{"compound": "RuNbO4", "space_group": "I41md", "method": "r2SCAN", "E_form [eV/atom]": -2.13}
{"compound": "Gd3Bi2O8", "space_group": "Cm", "method": "r2SCAN", "E_form [eV/atom]": -2.60}
{"compound": "perovskite BaZrS3", "method": "r2SCAN+rVV10", "E_form [eV/atom]": -2.17}
{"compound": "BaMoS4", "space_group": "I41/a", "method": "vdW-DF3-opt2", "E_form [eV/atom]": -1.06}
{"compound": "Ti5TaC3", "space_group": "C2/m", "method": "r2SCAN", "E_form [eV/atom]": -0.73}
{"compound": "BeIn15As15Te", "space_group": "Cm", "method": "HSEsol", "E_form [eV/atom]": -0.34}
{"compound": "Li3In17N18", "space_group": "Cm", "method": "r2SCAN", "E_form [eV/atom]": -0.13}
{"compound": "TaOsIrZn", "space_group": "F-43m", "method": "r2SCAN", "E_form [eV/atom]": -0.46}